Calculated properties

Calculations on an O atom (bonded to 3 In and 1 Zn; 3.98 Å from the defect) at an O vacancy holding two H (charge 0; as two H on metals; the missing O was bonded to 2 In and 1 Ga; nearest metals Ga at 1.7 Å, In at 2.0 Å, In at 2.4 Å, Ga at 3.3 Å and Zn at 3.8 Å) in low-density amorphous InGaZnO$_{4}$ (4.75 g/cm³) with HSE06 on r2SCAN geometries (remark: such values missed their lab check; a learned potential made the glass) yield a quadrupole coupling C_Q of ¹⁷O of 0.83 MHz.